Calculated properties

r²SCAN predicts that an H atom (neighbours Zn at 1.67 Å (which has 3 O), Zn at 1.83 Å (3 O); nearest O at 2.87 and 3.06 Å) at an O vacancy holding one H (charge +1; as H on metal; the missing O was bonded to 4 Zn; nearest metals Zn at 1.9 Å, Zn at 1.9 Å, Zn at 2.4 Å, Zn at 3.1 Å and Zn at 3.2 Å) in amorphous InZnO_x (In/Zn = 1/2) (remark: such values missed their lab check, which had only other elements; a learned potential made the glass) has a quadrupole coupling C_Q of ²H of 0.055 MHz and a field-gradient asymmetry η of 0.35. LAK on r2SCAN geometries predicts that an H atom (neighbours Ga at 1.55 Å (which has 3 O), Zn at 2.06 Å (4 O); nearest O at 2.30 and 2.46 Å) at interstitial H (charge -1; as H on metal; nearest metals Ga at 1.5 Å, Zn at 2.1 Å, Ga at 2.5 Å, Ga at 2.8 Å and Ga at 2.9 Å) in amorphous GaZnO_x (Ga/Zn = 5/1) (remark: such values missed their lab check, which had only other elements; a learned potential made the glass; usually not the lowest form at this charge) has a quadrupole coupling C_Q of ²H of 0.090 MHz and a field-gradient asymmetry η of 0.07.